| Crystal | Space group | Theory | Remark | Mixing energy relative to NaRhO2 and LiRhO2 in the R-3m structure [meV/atom] |
|---|---|---|---|---|
| NaLi2Rh3O6 | C2/m, monoclinic | HSE06 hybrid DFT | doubtful: it includes the strain energy of another functional's geometry | 16.46 |